Computed values

According to RPBE ΔSCF on r2SCAN+rVV10 geometries, a surface W atom (bonded to 10 W, and to N of the adsorbate; 0.1 Å above the adsorbate-free surface's top heavy atom; one of 3 alike) beside intact adsorbed benzotriazole on clean W(110) (surface concentration Γ = 0.88 nm⁻²) (remark: its lab check passed, but had no case like this) has a W 4f7/2 core-level binding energy relative to E_F (calibrated against one experimental peak) of 31.33 eV and a W 4f7/2 relative binding energy (substrate line set to zero) of -0.06 eV.